Computed values

| Formula | Space group | System | Method | Nearest-neighbour Ti–S distance, charge state +2 [Å] | Ti displacement from the ideal lattice site, charge state +2 [Å] | Nearest-neighbour Ti–S distance, charge state +1 [Å] | Ti displacement from the ideal lattice site, charge state +1 [Å] | Nearest-neighbour Ti–S distance, charge state 0 [Å] | Ti displacement from the ideal lattice site, charge state 0 [Å] |
|---|---|---|---|---|---|---|---|---|---|
| ordered GeSe0.25S0.75 | P-1, #2 | Ti-for-Ge substitution (TiGe), ordered alloy, Wyckoff position 2i, coordinated by 3 S at an average distance of 2.44 Å | r2SCAN+rVV10 | 2.27 | 0.74 | 2.39 | 0.61 | 2.45 | 0.67 |